Compound & Space group & Case & Method & Remark & Electron effective mass [m0] \\
\hline
ZrSSe & - & nanosheet, +0.8% equibiaxial in-plane strain & vdW-DF-C09 & - & 0.43 \\
Zr₃Sn₃N₈ & R3̄m & - & LDA (VWN) & - & 0.52 \\
Pb₂ZrTiO₆ & P4/mmm & - & GGA-PBE & doubtful & 0.80 \\
AuGaF₄ & Cmmm & - & r²SCAN & - & 0.63 \\
ScTaCl8 & P2 & - & GGA-PBEsol & - & 2.58 \\
CdHgZn₂S₄ & P3m1 & (0001) plane strained biaxially by +3% & GGA-PBEsol & - & 0.10 \\
AgCu3O2 & R-3m & - & PBE+D3(BJ) & - & 1.13 \\
H₄MnO₂Br₂ & C2/m & uniaxially strained by +2% along [010] & r²SCAN & not the ground state; doubtful & 1.90 \\
YGaAlN₃ & P1 & - & GGA-PBEsol & - & 0.63 \\
Ba₄Ti₂PtO₁₀ & Cmce & uniaxially strained by +2% along [010] & GGA-PBEsol & doubtful & 1.55 \\
Ba2LaTaO6 & C2/m & -1% biaxial strain in the (001) plane & GGA-PBEsol & - & 0.75 \\
Na₆S₅O & P3 & - & r²SCAN & - & 0.41 \\